With rVV10, we obtain for Sn2PtWS3Se5 (Pm) (remark: doubtful: the cell and its end members may not have kept one structure) an energy of mixing from Sn2Pt2S3Se5 and Sn2W2S3Se5 in the Pm structure of 37.38 meV/atom.